Calculated properties

Compound & Symmetry & Case & Functional & Result & experiment \\
\hline
CsBiCo2O6 & R-3 & - & DFT (r2SCAN) & ρ 5.55 g cm⁻³; energy relative to the most stable decomposition products 22 meV per atom; cohesive energy of the solid 4.26 eV atom⁻¹ & - \\
Zr$_4$Nb$_3$C$_3$N$_5$ & Cm, No. 8 & - & DFT (r2SCAN) & ρ 6.67 g cm⁻³; cohesive energy of the solid 7.25 eV atom⁻¹; D(E$_F$) 0.17 per eV per atom & - \\
Ba2CuO2I & C2/m & - & DFT-PBE & ρ 4.39 g cm⁻³; energy relative to the most stable decomposition products 13 meV per atom; cohesive energy of the solid 4.43 eV atom⁻¹ & - \\
La4AlTe3 & Pm-3m & - & r²SCAN+rVV10 & ρ 5.97 g cm⁻³; energy relative to the most stable decomposition products 27 meV per atom; cohesive energy of the solid 4.99 eV atom⁻¹; D(E$_F$) 0.35 per eV per atom & - \\
Pt2Be & I4/mcm & - & DFT-PBE & ρ 17.07 g cm⁻³; cohesive energy of the solid 5.41 eV atom⁻¹; D(E$_F$) 0.50 per eV per atom & - \\
Rh$_3$Ga$_2$Ge$_5$ & I$\bar{4}$3m, No. 217 & - & DFT (r2SCAN) & ρ 8.25 g cm⁻³; energy relative to the most stable decomposition products 63 meV per atom; cohesive energy of the solid 4.48 eV atom⁻¹; D(E$_F$) 0.26 per eV per atom & - \\
LiO & Fm$\bar{3}$m, No. 225 & - & DFT-PBE & ρ 2.20 g cm⁻³; energy relative to the most stable decomposition products 392 meV per atom; cohesive energy of the solid 3.38 eV atom⁻¹; D(E$_F$) 0.63 per eV per atom & LiO (hexagonal, P63/mmc): density 2.31 g/cm³ (298 K) \\
ZnAl2O4 spinel & Fd-3m & - & DFT (r2SCAN) & ρ 4.62 g cm⁻³; energy relative to the most stable decomposition products -66 meV per atom; cohesive energy of the solid 5.76 eV atom⁻¹ & density 4.62 g/cm³ (gahnite) \\
Sr2AlNbO6 & Fm-3m & - & DFT-PBEsol & ρ 5.55 g cm⁻³ & - \\
BaCu4S3 & Cmcm & - & DFT (r2SCAN) & ρ 5.84 g cm⁻³; cohesive energy of the solid 4.07 eV atom⁻¹ & - \\
YBi$_2$MnO$_8$ & C2/m, No. 12 & - & DFT (r2SCAN) & ρ 6.80 g cm⁻³; energy relative to the most stable decomposition products 38 meV per atom; cohesive energy of the solid 4.75 eV atom⁻¹ & - \\
CuRhO$_2$ & P6$_3$/mmc, No. 194 & - & DFT (r2SCAN) & ρ 7.04 g cm⁻³; energy relative to the most stable decomposition products -36 meV per atom; cohesive energy of the solid 4.56 eV atom⁻¹ & - \\
Rb$_2$Ti$_2$O$_5$ & C2/m, No. 12 & - & DFT (r2SCAN) & ρ 3.85 g cm⁻³; energy relative to the most stable decomposition products -15 meV per atom; cohesive energy of the solid 5.68 eV atom⁻¹ & - \\
α-CsHF2 & I4/mcm & - & r²SCAN+rVV10 & ρ 4.04 g cm⁻³; energy relative to the most stable decomposition products -46 meV per atom; cohesive energy of the solid 3.68 eV atom⁻¹ & density 3.86 g/cm³ \\
PtS & P42/mmc & - & DFT (r2SCAN) & ρ 10.10 g cm⁻³; energy relative to the most stable decomposition products -124 meV per atom; cohesive energy of the solid 4.86 eV atom⁻¹ & density 10.04 g/cm³ (298 K), cohesive energy 921 kJ/mol (heats of formation) \\
Zr$_2$Ga & I4/mcm, No. 140 & - & DFT (r2SCAN) & ρ 6.86 g cm⁻³; energy relative to the most stable decomposition products -13 meV per atom; cohesive energy of the solid 5.27 eV atom⁻¹; D(E$_F$) 0.85 per eV per atom & - \\
MgSc2Te4 & Fd-3m & - & r²SCAN+rVV10 & ρ 4.74 g cm⁻³; energy relative to the most stable decomposition products 8 meV per atom; cohesive energy of the solid 4.21 eV atom⁻¹ & - \\
Nb$_5$Ge$_3$ & P6$_3$/mcm, No. 193 & - & DFT (r2SCAN) & ρ 8.37 g cm⁻³; energy relative to the most stable decomposition products 78 meV per atom; cohesive energy of the solid 5.95 eV atom⁻¹; D(E$_F$) 0.54 per eV per atom & Nb5Ge3 (W5Si3 type, I4/mcm): density 8.55 g/cm³ (X-ray density) \\
Sr$_3$BN$_3$ & P6$_3$/m, No. 176 & - & DFT (r2SCAN) & ρ 4.37 g cm⁻³; energy relative to the most stable decomposition products 133 meV per atom; cohesive energy of the solid 4.68 eV atom⁻¹ & - \\
LaNb3Mo & P4/nmm & no spin & DFT-PBE & ρ 8.18 g cm⁻³; cohesive energy of the solid 6.19 eV atom⁻¹; D(E$_F$) 1.46 per eV per atom & - \\
Ag$_2$ZrCl$_6$ & P$\bar{3}$1m, No. 162 & - & r²SCAN+rVV10 & ρ 3.82 g cm⁻³; cohesive energy of the solid 3.73 eV atom⁻¹ & - \\
ScNiSn & Pnma & - & DFT (r2SCAN) & ρ 6.84 g cm⁻³; energy relative to the most stable decomposition products -21 meV per atom; cohesive energy of the solid 4.63 eV atom⁻¹; D(E$_F$) 0.44 per eV per atom & - \\
CsBO$_2$ & C2, No. 5 & - & r²SCAN+rVV10 & ρ 3.74 g cm⁻³; energy relative to the most stable decomposition products 100 meV per atom; cohesive energy of the solid 5.54 eV atom⁻¹ & CsBO2 (cubic): density 3.7 g/cm³ (approximate) \\
LaInF$_6$ & P2$_1$/m, No. 11 & - & DFT (r2SCAN) & ρ 5.18 g cm⁻³; energy relative to the most stable decomposition products 40 meV per atom; cohesive energy of the solid 5.07 eV atom⁻¹ & - \\